Calculated properties

1. ZrRu2N3 (P4/mmm, tetragonal): PET-OMat-S (machine-learned potential) lowest optical phonon at the zone centre (negative if imaginary) -438.0 cm⁻¹
2. Al4NPAs2 (P-42m): DFT-r2SCAN density 3.415 g/cm³, mean distance to the nearest neighbour 2.153 Å, lattice constant a 5.278 Å, lattice constant c 5.285 Å, mean distance from the Al site to its first shell of neighbours 2.008 Å
3. InGa2AsSb2 (Cm, monoclinic): PET-MAD-S 1.6 (machine-learned potential) shear modulus (Hill average) 28.64 GPa, Young's modulus (Hill average) 72.09 GPa, Poisson's ratio (Hill average) 0.259, Vickers hardness (empirical estimate) 4.324 GPa, longitudinal speed of sound in a polycrystal 3.984 km/s, transverse speed of sound in a polycrystal 2.273 km/s
4. PoSe2 (C2/m, monoclinic): r²SCAN+rVV10 volume 29.5 Å³ per atom